DFT results

Calculations on a Ga atom (with a share of the trapped electrons; neighbours O at 1.91, 1.93 and 1.98 Å; nearest metal Ga at 2.45 Å; 2.26 Å from the defect) at an O vacancy holding one H (charge -1; as H on metal; the missing O was bonded to 2 In and 2 Ga; nearest metals Ga at 2.3 Å, In at 2.3 Å, Ga at 2.5 Å, In at 2.7 Å and Ga at 2.8 Å) in amorphous In-Ga-O with In:Ga = 1:1 with r2SCAN ΔSCF (remark: not checked against measurements; a learned potential made the glass; it may ionize in a larger cell; metals trap two of the electrons, and in HSE06 such forms are almost never as stable as charge +1; without the cell's charged background, about 0.2 eV higher per unit of positive charge) yield a gallium 2p core-level binding energy minus its mean value in the film without defects of -1.02 eV.

With rev-vdW-DF2//r2SCAN+rVV10, we obtain for the reaction Al(SCH3)3* → Al vacancy + Al(SCH3)3(g) at a top Al atom (originally bonded to 6 F) on α-AlF3(01-12) at its sixfold site (1.92 nm² cell) (remark: not checked against measurements; a state may be metastable) a desorption energy of the etching product of 3.85 eV.

Calculations on B on Si's site next to Mg on Si's site in β-Si3N4 (P63/m) (charge -2, spin 1/2, about Cs symmetry, nucleus: B with 4 N at 1.56 to 1.63 Å, part of the defect, 1.56 Å from the atom with the most spin) with hybrid DFT (HSE06) (remark: in a test radical the isotropic part was over 25% off the all-electron value) yield a smallest-magnitude principal value of the ¹¹B hyperfine tensor of -16.4 MHz, a ¹¹B principal hyperfine component A<sub>2</sub> (intermediate in magnitude) of -23.4 MHz, a largest-magnitude principal value of A(¹¹B) of -24.7 MHz and a core-polarization contribution to the ¹¹B isotropic hyperfine coupling constant of 2.32 MHz.

With harmonic transition-state theory on RPBE//rev-vdW-DF2, we obtain for the reaction Ta(N(CH3)2)2* → Ta(N(CH3)2)* + N(CH3)2* on Al-terminated Al3Ta(110) precovered with 17.2 Al per nm² (1.4 nm² surface supercell) (remark: the surface itself rearranges; an adsorbed state may be short-lived; a lower path, on which other bonds change too, may exist) a common logarithm of the rate constant of the back reaction in s⁻¹ per site, at 300 °C and unit coverages of 4.5.